Computed values

At the MACE-MPA-0+D3(BJ) (machine-learned potential) level, rhombohedral N₇Sc₄Y₃ (R3̄m) (R3̄m ordering, 14% unlike pairs) shows an energy relative to the R3m order of 2.281 meV/atom. At the revPBE level, cubic AsIn₂P (F4̄3m) (remark: doubtful: it includes the strain energy of another functional's geometry) shows an energy relative to the R3m order of 0.193 meV/atom. According to MACE-MPA-0 (machine-learned potential), monoclinic PbSSnTe (P2₁/m) has an energy relative to the R3m order of 5.543 meV/atom. At the revTPSS level, cubic Cd₂SeTe (F4̄3m) (remark: doubtful: it includes the strain energy of another functional's geometry) shows an energy relative to the R3m order of 0.105 meV/atom. At the MACE-MPA-0 (machine-learned potential) level, tetragonal Al₂PSb (P4̄m2) (Pm ordering, 67% unlike pairs) shows an energy relative to the R3m order of -5.339 meV/atom. According to GFN1-xTB (tight binding), B2NP (R3m) (Pm order with 50% unlike pairs) has an energy relative to the R3m order of 0.000 meV/atom. According to GGA-PBE, orthorhombic As₃B₃GaSb (Ima2) (remark: doubtful: it includes the strain energy of another functional's geometry) has an energy relative to the R3m order of 9.447 meV/atom. At the DFT-LDA level, cubic AsGa₂P (F4̄3m) shows an energy relative to the R3m order of -0.003 meV/atom.